Zr3TiO8 (I-42m, no. 121), N-for-O substitution (NO), Wyck. 8i, x/a = 0.22, y/b = 0.22, z/c = 0.41
functional: r²SCAN with HSE06 band edges
(3+/2+) CTL above the VBM: 1.89 eV
(3+/2+) CTL below the CBM: 3.24 eV

MgGa2V3O8 (C2/m, no. 12)
functional: r²SCAN
computed minimum vertical gap between the valence and conduction bands: 0.52 eV

(001) VO3 surface (C2/m, no. 12), terminated by half a layer of O over half a layer of O and 2 O, from the bulk band edges
functional: r²SCAN+rVV10
valence band maximum below the vacuum level: 7.55 eV

wurtzite-stannite copper zinc silicon sulfide, N-for-S substitution (NS), under growth conditions most conducive to the defect, on the 2a site at (0, 0.68, 0.34)
functional: r²SCAN with HSE06 band edges
remark: further charges may be stable
formation energy at the VBM for charge state 0: 2.35 eV
formation energy at the VBM for charge state -1: 3.05 eV

(11-1) Tl4Si5O12 surface (C2/c, no. 15), terminated by O over O and 2 O, from the bulk band edges
functional: HSE
valence band maximum below the vacuum level: 6.11 eV

γ-YDS, P-for-Si substitution (PSi)
functional: HSE
(+/-) CTL above the VBM: 5.28 eV
(+/-) CTL below the CBM: 1.45 eV
(-/3-) CTL above the VBM: 6.44 eV
(-/3-) CTL below the CBM: 0.29 eV

samarium tritelluride (SmTe3) (Cmcm, no. 63), Sm–Te antisite pair, charge: 0
functional: r²SCAN+rVV10
site-exchange energy for two neighboring atoms: 1.92 eV

ZnBeTe2 (I-42d, no. 122)
functional: r²SCAN+rVV10
average volume per atom: 25.1 Å^3/atom

(110) KMnHP3O10 surface (C2/c, no. 15), terminated by half a layer of MnH over K, from the bulk band edges
functional: HSE
E_vac − E_CBM: 4.76 eV

(001) La2SiO4Se surface (Pbcm, no. 57), terminated by half a layer of LaSe over O, from the bulk band edges
functional: HSE
valence band maximum below the vacuum level: 4.64 eV

HgCdS2 (Pna21, no. 33), Cd vacancy defect (VCd)
functional: HSE
(4+/2+) CTL above the VBM: 0.24 eV
(4+/2+) CTL below the CBM: 1.08 eV
(2+/0) CTL above the VBM: 0.67 eV
(2+/0) CTL below the CBM: 0.65 eV
(0/2-) CTL above the VBM: 0.94 eV
(0/2-) CTL below the CBM: 0.38 eV

diamond-cubic germanium, substitutional K atom (KGe), defect formation energy minimized over growth conditions
functional: r²SCAN with HSE06 band edges
remark: further charges may be stable
formation energy at the VBM for charge state 0: 4.19 eV
formation energy at the VBM for charge state -1: 4.20 eV
formation energy at the VBM for charge state -2: 4.89 eV
formation energy at the VBM for charge state -3: 5.70 eV